PET-OMat-S (machine-learned potential) run on ordered BaSb0.5As1.5Bi (P1) finished: formation energy per atom = -0.5 eV per atom
DFT (PBEsol) run on Ti2Rh4Ni2B (I4/mmm) finished: formation energy per atom = -0.7 eV per atom
vdW-DF2 run on WTa2N3 (R32) finished: formation energy per atom = -0.9 eV per atom
LAK run on PbLi2I4 (C2/m) (remark: doubtful: it includes the strain energy of another functional's geometry) finished: formation energy per atom = -1.3 eV per atom
DFT-LDA run on VInSbF6 (P3) (remark: doubtful: it includes the strain energy of another functional's geometry) finished: formation energy per atom = -2.2 eV per atom
RPA@r2SCAN run on CaRhP (P-6m2) finished: formation energy per atom = -0.9 eV per atom
DFT-LDA run on Al5InP3Sb3 (P3m1) finished: formation energy per atom = -0.3 eV per atom
PET-OMAD-S (machine-learned potential) run on CdIn2SiP4 (I-42m) finished: formation energy per atom = -0.2 eV per atom
HSE06 hybrid DFT run on Mo2SiP (P4mm) finished: formation energy per atom = -0.5 eV per atom
MS-PBEl run on VTaSi2As2 (P4mm) finished: formation energy per atom = -0.5 eV per atom
rev-vdW-DF2 run on Al5CuTi2 (Cmmm) finished: formation energy per atom = -0.4 eV per atom
r2SCAN meta-GGA run on IrPd3 (Pm-3m) finished: formation energy per atom = 0.2 eV per atom
DFT-LDA run on CdAuCsTe2 (Cmme) finished: formation energy per atom = -0.5 eV per atom
HSE06 hybrid DFT run on TaHfB2 (Amm2) (remark: doubtful: it includes the strain energy of another functional's geometry) finished: formation energy per atom = -0.9 eV per atom
HSE06 hybrid DFT run on Mg2Y3Sc (P4/mmm) finished: formation energy per atom = -0.1 eV per atom
r2SCAN meta-GGA run on WTiVSi6 (P2) finished: formation energy per atom = -0.4 eV per atom
HSE06 hybrid DFT run on CuRhMo (Imm2) finished: formation energy per atom = 0.0 eV per atom
DFT (PBEsol) run on Be3HgS3Se (R3m) finished: formation energy per atom = -0.7 eV per atom
r2SCAN+D3(BJ)-ATM run on ordered Mg2Sn0.5Ge0.5O4 (F-43m) finished: formation energy per atom = -2.5 eV per atom
r2SCAN meta-GGA run on ordered Cd0.2Hg0.6Zn0.2Se (Imm2) finished: formation energy per atom = -0.5 eV per atom
r2SCAN+rVV10 run on InNi2PdSb (P3m1) finished: formation energy per atom = -0.3 eV per atom
r2SCAN-L run on Ga3P2As (C2/m) (remark: doubtful: it includes the strain energy of another functional's geometry) finished: formation energy per atom = -0.3 eV per atom
r2SCAN meta-GGA run on ordered PbCdSe0.5Te1.5 (Pm) finished: formation energy per atom = -0.5 eV per atom
HSE06 hybrid DFT run on Y2AuGe (Amm2) finished: formation energy per atom = -1.0 eV per atom